Computed values

HSE06//r2SCAN+rVV10 gives hydroxylated wurtzite ZnO(0001) with 5.6 bridging OH per nm², after replacing 1.8 OH per nm² by F (1.08 nm² supercell) (remark: the polar slab has an unscreened field) a vacuum-level shift ΔE_vac from the unmodified surface, with the slab-interior potential as reference of 0.85 eV.

RPBE//rev-vdW-DF2 predicts that CH3NHCH adsorbed on the Ir(111) surface (remark: the same calculation in rev-vdW-DF2 missed its lab check) has an E_form (ref. CH4(g), NH3(g), H2(g)) of 2.19 eV.